DFT (r2SCAN) predicts that an In atom (bonded to 5 O; 3.10 Å from the defect) at an O vacancy holding two H (charge 0; as two H on metals; the missing O was bonded to 1 In and 2 Ga; nearest metals In at 1.9 Å, Ga at 2.0 Å, Ga at 2.5 Å, Ga at 3.2 Å and Ga at 3.6 Å) in amorphous In-Ga-Zn oxide (In:Ga:Zn = 2:3:1) (remark: not checked against measurements; a learned potential made the glass; includes a lasting rearrangement of the glass; with the core hole its sign may differ) has an In 1s BE shift (initial state only) vs. mean In BE of the defect-free film of -0.11 eV and a defect-induced initial-state shift in the In 1s binding energy of the same atom of -0.06 eV. transition-state theory on RPBE//r²SCAN+rVV10 gives the reaction B(C2H5)3(g) + NH2* → NH(B(C2H5)2)* + C2H6(g) (exchange with a surface group; the two bonds swap partners) at a surface Ga atom on otherwise adsorbate-free GaN(10-10) surface (a neighbouring N bears H, 1.32 nm² cell) (remark: not checked against measurements) a log10 of the rate coefficient in s⁻¹ for the barrier crossing out of an intermediate at 700 °C of 7.5, a log10 of the rate coefficient in s⁻¹ for the barrier crossing out of an intermediate at 900 °C of 8.5 and a log10 of the rate coefficient in s⁻¹ for the barrier crossing out of an intermediate at 1100 °C of 9.2. HISS predicts that near-interfacial nitrogen vacancy in the Si2N2O/Si(001) system (0.2 Å into the Si from interface 1, at a site bonded to 3 Si, Fermi level at the VBM of Si, against N2 molecules) (remark: one site in one model; not checked against measurements) has a formation energy (q = 0) of 4.17 eV and a formation energy (q = -1) of 5.24 eV. LAK on r²SCAN geometries predicts that an O atom (bonded to 2 In and 1 Ga at 1.79 to 2.30 Å) in amorphous In-Ga mixed oxide with a molar In-to-Ga ratio of 1:2 (defect-free, quenched sample 5) (remark: such values missed their lab check; a learned potential made the glass) has a ¹⁷O NMR quadrupolar coupling parameter C_Q of 5.48 MHz. PBE0-D3(BJ)/SMD//B3LYP-D4 predicts that Si-O bond breaking by F⁻(aq) in SiO2 modeled as a Si(OSiH3)F2-OSiH3 cluster (4 further explicit waters, etchant at 1 mol/L, an alternative to the lowest path found, associative path) (remark: this method missed its lab check) has an effective activation Gibbs energy at 25 °C (maximum rise above the lowest preceding minimum, reactants included) of 48.6 kJ/mol. r²SCAN with HSE06 band edges gives substitutional Sc on the Ge site (Sc_{Ge}) in α-quartz germanium dioxide (P3121) (in the growth that favours it most, with chemical potentials relative to the elements of -8.32 eV for Sc and -3.08 eV for Ge) (remark: not checked against measurements) a charge-state +1 formation energy (EF at the VB maximum) of 1.97 eV, a charge-state -1 formation energy (EF at the VB maximum) of 5.42 eV and a defect formation energy at mid-gap of 2.68 eV. r²SCAN+rVV10 gives the reaction Nb-O + HBr → Nb-Br + H-O of one molecule with one Nb-O bond in amorphous Nb2O5 (at one 1.94 Å bond picked as typical, with the attacked Nb bonded to 7 O, and the leaving O to 2 Nb at an angle of 166° to the bond, in the product) (remark: a learned potential made the glass; other bonds change too; the attacked bond doesn't fully break) a Bader charge on the attacked Nb atom of 2.78 e, a partial charge (Bader) on the leaving O of -1.26 e, a partial charge (Bader) on the molecule's Br of -0.46 e and a transferred-H Bader charge of 0.65 e. HSE06 on r²SCAN+rVV10 geometries predicts that 2H-MoSe2 (P63/mmc) with I on 2.08% of the Se sites (6.7×10²⁰ cm⁻³) (bulk layered crystal, periodic array of neutral dopants, at the undoped r2SCAN+rVV10 lattice, no spin-orbit coupling) (remark: not checked against measurements) has a calculated forbidden energy gap of the dopant-free host of 1.388 eV. PBE0-D3(BJ)//ωB97X-D3(BJ) predicts that the vapor-phase oxidative addition (OA) step Ru(PF3)4 + HCl → RuHCl(PF3)4 (remark: the same calculation in ωB97M-V missed its lab check on activation energies) has a H(TS) − H(separated reactants) at 298 K on the singlet (S = 0) surface of -47.5 kJ/mol. rev-vdW-DF2 gives the elementary step H2* → 2 H* on the Al-terminated (100) surface of RuAl bearing 5.6 preadsorbed I per nm² (1.07 nm² cell) a dTS(H–H) of the breaking bond of 1.08 Å, a magnitude of the imaginary vibrational wavenumber at the saddle point, slab kept rigid of 1242 cm-1, a transition-state net Bader charge of the adsorbate of -0.55 e and a zero-point vibrational energy correction to the forward reaction barrier of 0.00 eV. TASK gives a V_O–NH complex near the o-HfO2(100)/a-SiO2 interface (0.7 Å into the orthorhombic HfO2 from interface 1) (remark: one site in one model; the passivant doesn't stay bonded at the defect; includes a wider rearrangement of the stack; its depth differs with its charge; the same calculation in HSE06 missed its lab check) an ε(+6/+4) above the valence band of orthorhombic-phase HfO2 of 1.07 eV. DFT (r2SCAN) gives Mo diffusion via vacancies in AlTa2C (P63/mmc) (on Al's site, paired with a vacancy of Al) (remark: not checked against measurements) a solute–vacancy binding energy (positive = attractive) of -0.06 eV.